compound & system & theory & remark & result \\
\hline
InGaZnO$_{4}$ quenched into the amorphous state at 270 K ps⁻¹ & O atom (bonded to 3 In; 3.34 Å from the defect) at an O vacancy (charge 0; the missing O was bonded to 3 In and 1 Ga; nearest metals In at 1.5 Å, In at 2.1 Å, In at 2.4 Å, Ga at 2.8 Å and In at 3.7 Å) & r²SCAN & not checked against measurements; a learned potential made the glass; with the core hole its sign may differ & initial-state ΔBE(O 1s) vs. the O mean in the defect-free film -0.28 eV; O 1s binding energy shift without final-state effects, relative to the same atom in the absence of the defect -0.01 eV \\
clean Cu(111) surface & bis(ethylcyclopentadienyl)ruthenium adsorbed on a full inhibitor layer of trichloro(propyl)silane (bound by Si(nPr)Cl3 → SiC3H7Cl2* + Cl*; 2.0 per nm²), less one molecule per cell,, in-plane cell area 1.48 nm² & r²SCAN+rVV10 & - & nearest-neighbour distance from the molecule's C to surface Cu 2.61 angstrom; height of the precursor Ru atom above the topmost heavy atom of the undisturbed layer 0.3 angstrom; net Bader charge of the adsorbed molecule 0.07 e \\